| crystal | symmetry | functional | result |
|---|---|---|---|
| Hg$_3$CdSe$_4$ | I$\bar{4}$2m | the study of doping limits (r²SCAN+rVV10, against HSE06's band edges) | n-type doping limit below the conduction-band bottom -0.92 eV |
| hexagonal InGaO3 | P63/mmc | the study of doping limits (r²SCAN, against HSE06's band edges) | n-type doping limit below the conduction-band bottom -1.59 eV; p-type doping limit above the valence-band top 1.22 eV |
| Ag$_4$CdGe$_2$S$_7$ | Cc | the study of doping limits (r²SCAN, against HSE06's band edges) | n-type doping limit below the conduction-band bottom 0.697 eV; p-type doping limit above the valence-band top 0.43 eV |
| MoTeSe | P6$_3$mc | the study of doping limits (r²SCAN+rVV10, against HSE06's band edges) | n-type doping limit below the conduction-band bottom -0.89 eV |
| Zn$_2$TeSe | R3m | the study of doping limits (r²SCAN+rVV10, against HSE06's band edges) | n-type doping limit below the conduction-band bottom -0.16 eV; p-type doping limit above the valence-band top -0.71 eV |
| chalcopyrite-type ZnSiP$_2$ | - | the study of doping limits (r²SCAN, against HSE06's band edges) | n-type doping limit below the conduction-band bottom -0.05 eV; p-type doping limit above the valence-band top -0.06 eV; higher doping limit -0.05 eV |
| K3BP2 | C2/c | the study of doping limits (r²SCAN+rVV10, against HSE06's band edges) | n-type doping limit below the conduction-band bottom -0.13 eV; p-type doping limit above the valence-band top -0.01 eV; lower doping limit -0.13 eV |
| Ga5As3Te3 | Pmm2 | the study of doping limits (r²SCAN, against HSE06's band edges) | n-type doping limit below the conduction-band bottom 0.062 eV; p-type doping limit above the valence-band top -0.75 eV |
| wurtzite-stannite Ag$_2$HgSnSe$_4$ | - | the study of doping limits (r²SCAN+rVV10, against HSE06's band edges) | n-type doping limit below the conduction-band bottom -0.22 eV; p-type doping limit above the valence-band top 0.17 eV; lower doping limit -0.22 eV |
| Hg2CdTe2S | Cmc21 | the study of doping limits (r²SCAN+rVV10, against HSE06's band edges) | n-type doping limit below the conduction-band bottom -0.50 eV; p-type doping limit above the valence-band top -0.07 eV |
| Li$_2$SrP$_2$ | I4/mmm | the study of doping limits (r²SCAN, against HSE06's band edges) | n-type doping limit below the conduction-band bottom -0.261 eV; p-type doping limit above the valence-band top -1.25 eV |
| Ca$_3$Nb$_2$O$_8$ | I4$_1$/a | the study of doping limits (r²SCAN, against HSE06's band edges) | n-type doping limit below the conduction-band bottom 0.42 eV |
| chalcopyrite CuBS$_2$ | - | the study of doping limits (r²SCAN+rVV10, against HSE06's band edges) | n-type doping limit below the conduction-band bottom 1.45 eV; p-type doping limit above the valence-band top -0.85 eV; higher doping limit 1.45 eV |
| Al2AsP | P-4m2 | the study of doping limits (r²SCAN, against HSE06's band edges) | n-type doping limit below the conduction-band bottom -1.01 eV; p-type doping limit above the valence-band top -0.23 eV |
| BaMgO$_2$ | Cmcm | the study of doping limits (r²SCAN, against HSE06's band edges) | n-type doping limit below the conduction-band bottom -0.15 eV |
| half-Heusler TiNiSn | F-43m | the study of doping limits (r²SCAN+rVV10, against HSE06's band edges) | n-type doping limit below the conduction-band bottom -0.79 eV; p-type doping limit above the valence-band top -0.24 eV |
| BiSbTe$_2$S | R3m | the study of doping limits (r²SCAN+rVV10, against HSE06's band edges) | n-type doping limit below the conduction-band bottom -0.03 eV; p-type doping limit above the valence-band top -0.21 eV |
| Ga$_2$GeTe | I$\bar{4}$2d | the study of doping limits (r²SCAN+rVV10, against HSE06's band edges) | n-type doping limit below the conduction-band bottom 0.402 eV; p-type doping limit above the valence-band top -0.17 eV |
| HoBiTe$_3$ | R3m | the study of doping limits (r²SCAN+rVV10, against HSE06's band edges) | n-type doping limit below the conduction-band bottom 0.47 eV; p-type doping limit above the valence-band top -0.07 eV |
| CuZn$_2$GaTe$_4$ | I$\bar{4}$2m | the study of doping limits (r²SCAN, against HSE06's band edges) | n-type doping limit below the conduction-band bottom 0.82 eV; p-type doping limit above the valence-band top 0.08 eV |
| wurtzite-stannite Cu$_2$HgSiS$_4$ | - | the study of doping limits (r²SCAN+rVV10, against HSE06's band edges) | n-type doping limit below the conduction-band bottom 0.74 eV; p-type doping limit above the valence-band top 0.14 eV |
| Ag2Se | Pnma | the study of doping limits (r²SCAN+rVV10, against HSE06's band edges) | n-type doping limit below the conduction-band bottom -0.45 eV |
| Cu$_2$HgSnS$_4$ | I$\bar{4}$2m | the study of doping limits (r²SCAN, against HSE06's band edges) | n-type doping limit below the conduction-band bottom 0.033 eV; p-type doping limit above the valence-band top 0.21 eV |
| Sr$_3$SbAs$_2$ | P$\bar{6}$2m | the study of doping limits (r²SCAN+rVV10, against HSE06's band edges) | n-type doping limit below the conduction-band bottom 0.10 eV; p-type doping limit above the valence-band top -0.30 eV; lower doping limit -0.30 eV |
| Cu$_2$ZnGeTeSe$_3$ | Cm | the study of doping limits (r²SCAN+rVV10, against HSE06's band edges) | n-type doping limit below the conduction-band bottom 0.42 eV; p-type doping limit above the valence-band top -0.17 eV; lower doping limit -0.17 eV |
| Hg2ZnTe3 | Cc | the study of doping limits (r²SCAN+rVV10, against HSE06's band edges) | n-type doping limit below the conduction-band bottom -0.21 eV; p-type doping limit above the valence-band top -0.49 eV |
| GaAl$_3$N$_4$ | Pm | the study of doping limits (r²SCAN, against HSE06's band edges) | n-type doping limit below the conduction-band bottom -0.07 eV; p-type doping limit above the valence-band top 0.24 eV |
| Ba$_3$Sc$_2$O$_5$Se | P4/mmm | the study of doping limits (r²SCAN, against HSE06's band edges) | n-type doping limit below the conduction-band bottom -0.41 eV; p-type doping limit above the valence-band top -0.02 eV |
| SiAs$_2$Se$_4$ | Cm | the study of doping limits (r²SCAN+rVV10, against HSE06's band edges) | n-type doping limit below the conduction-band bottom 1.515 eV; p-type doping limit above the valence-band top 1.03 eV |
| SrYBiSe$_4$ | P2/m | the study of doping limits (r²SCAN+rVV10, against HSE06's band edges) | n-type doping limit below the conduction-band bottom 0.63 eV; p-type doping limit above the valence-band top 0.53 eV; higher doping limit 0.63 eV |
| Cd(SH)Br | P6$_3$mc | the study of doping limits (r²SCAN+rVV10, against HSE06's band edges) | n-type doping limit below the conduction-band bottom 1.46 eV |
| CsZnI$_3$ | Cmc2$_1$ | the study of doping limits (r²SCAN+rVV10, against HSE06's band edges) | n-type doping limit below the conduction-band bottom 1.40 eV |